Computed values

According to r2SCAN ΔSCF, the O atom (of those within 4 Å) whose 1s level changes most at an O vacancy (charge 0) in amorphous multicomponent oxide with In, Ga and Zn cations in a mole ratio of 2:1:1 (remark: not checked against measurements; a learned potential made the glass; some sites may ionize in a larger cell; some sites include a lasting rearrangement of the glass) has an O 1s core-level binding energy shift relative to the O average in the defect-free film, averaged over the 4 sites bonded to 2 In and 1 Zn of -0.49 eV.